Calculated properties

mitrofanovite Pt<sub>3</sub>Te<sub>4</sub>, dilute Al dopant by r²SCAN+rVV10 (remark: it replaces Te) → E<sub>sol</sub> at the solubility limit 1.68 eV, misfit volume ΔV 0.6 Å³ per solute atom
CaAuIn<sub>2</sub> [Cmcm], dilute Ni dopant by r2SCAN meta-GGA (remark: it replaces Au) → E<sub>sol</sub> at the solubility limit 0.20 eV, misfit volume ΔV -8.0 Å³ per solute atom
La<sub>2</sub>Rh<sub>3</sub>Sn<sub>5</sub> [Ibam], dilute Al dopant by r2SCAN meta-GGA (remark: it replaces Sn) → E<sub>sol</sub> at the solubility limit 1.00 eV, misfit volume ΔV -7.4 Å³ per solute atom
V3CP [Cmcm], dilute O solute on C's site by r2SCAN meta-GGA → E<sub>sol</sub> at the solubility limit 0.80 eV, misfit volume ΔV -0.4 Å³ per solute atom
Mo<sub>2</sub>C [P-31m], dilute In dopant by r2SCAN meta-GGA (remark: it replaces Mo) → E<sub>sol</sub> at the solubility limit 2.37 eV, misfit volume ΔV 5.0 Å³ per solute atom
θ-CuAl2 [I4/mcm], dilute Co solute by r2SCAN meta-GGA (remark: it replaces Cu) → E<sub>sol</sub> at the solubility limit 0.74 eV, misfit volume ΔV -3.4 Å³ per solute atom
ThRu<sub>2</sub>Si<sub>2</sub> [I4/mmm], dilute As dopant by r2SCAN meta-GGA (remark: it replaces Si) → E<sub>sol</sub> at the solubility limit -0.14 eV, misfit volume ΔV 1.4 Å³ per solute atom
Ni2In-type MnPtGa, dilute W dopant by r2SCAN meta-GGA (remark: it replaces Mn) → E<sub>sol</sub> at the solubility limit 1.32 eV, misfit volume ΔV -0.1 Å³ per solute atom
Heusler Co<sub>2</sub>FeGe [Fm-3m], dilute In dopant by r2SCAN meta-GGA (remark: it replaces Ge) → E<sub>sol</sub> at the solubility limit 0.51 eV, misfit volume ΔV 5.4 Å³ per solute atom
Zr<sub>4</sub>BN<sub>3</sub> [Pm-3m], dilute Co dopant by r2SCAN meta-GGA (remark: it replaces B) → E<sub>sol</sub> at the solubility limit 1.88 eV, misfit volume ΔV 5.6 Å³ per solute atom
cubic Laves phase LaNi<sub>2</sub>, dilute Cu dopant by r2SCAN meta-GGA (remark: it replaces La) → E<sub>sol</sub> at the solubility limit 0.13 eV, misfit volume ΔV -9.0 Å³ per solute atom
MoRu<sub>7</sub> [P-6m2], dilute Si dopant by r2SCAN meta-GGA (remark: it replaces Ru) → E<sub>sol</sub> at the solubility limit 0.70 eV, misfit volume ΔV -0.9 Å³ per solute atom
CoGa<sub>3</sub> [P4<sub>2</sub>/mnm], dilute Ir dopant by r2SCAN meta-GGA (remark: it replaces Co) → E<sub>sol</sub> at the solubility limit 0.17 eV, misfit volume ΔV 9.7 Å³ per solute atom
1T-HfTe<sub>2</sub>, dilute Ni dopant by r²SCAN+rVV10 (remark: it replaces Hf) → E<sub>sol</sub> at the solubility limit 1.20 eV, misfit volume ΔV -7.5 Å³ per solute atom, solute magnetic moment 0.8 Bohr magnetons
V<sub>3</sub>GeC [Cmcm], dilute Sr dopant by r2SCAN meta-GGA (remark: it replaces Ge) → E<sub>sol</sub> at the solubility limit 5.64 eV, misfit volume ΔV 14.9 Å³ per solute atom
Tb<sub>4</sub>Sb<sub>3</sub> [I-43d], dilute Al dopant by r²SCAN+rVV10 (remark: it replaces Sb) → E<sub>sol</sub> at the solubility limit 0.26 eV, misfit volume ΔV -1.7 Å³ per solute atom
Mg2CoIr5B2 [P4/mbm], dilute Mo solute by r2SCAN meta-GGA (remark: it replaces Co) → E<sub>sol</sub> at the solubility limit 0.40 eV, misfit volume ΔV 4.5 Å³ per solute atom
Co2Si-type Ni<sub>2</sub>Ge, dilute P dopant by r2SCAN meta-GGA (remark: it replaces Ge) → E<sub>sol</sub> at the solubility limit 0.61 eV, misfit volume ΔV -2.0 Å³ per solute atom
γ-Nb<sub>5</sub>Si<sub>3</sub>, dilute P dopant by r2SCAN meta-GGA (remark: it replaces Si) → E<sub>sol</sub> at the solubility limit 0.25 eV, misfit volume ΔV -2.0 Å³ per solute atom
NiAs-type ScTe [P63/mmc], dilute Pd solute by r²SCAN+rVV10 (remark: it replaces Te) → E<sub>sol</sub> at the solubility limit 0.99 eV, misfit volume ΔV -3.9 Å³ per solute atom
L10 MnIr [P4/mmm], dilute Sr dopant by r2SCAN meta-GGA (remark: it replaces Mn) → E<sub>sol</sub> at the solubility limit 4.03 eV, misfit volume ΔV 16.5 Å³ per solute atom
Ni<sub>3</sub>B [Pnma], dilute Ir dopant by r2SCAN meta-GGA (remark: it replaces Ni) → E<sub>sol</sub> at the solubility limit 0.12 eV, misfit volume ΔV 4.5 Å³ per solute atom
Y<sub>3</sub>Rh<sub>2</sub>Si<sub>3</sub> [Cmcm], dilute As dopant by r2SCAN meta-GGA (remark: it replaces Si) → E<sub>sol</sub> at the solubility limit 0.66 eV, misfit volume ΔV 0.4 Å³ per solute atom
Sc<sub>6</sub>In<sub>2</sub>O [Fm-3m], dilute Si dopant by r2SCAN meta-GGA (remark: it replaces In) → E<sub>sol</sub> at the solubility limit 0.70 eV, misfit volume ΔV -9.8 Å³ per solute atom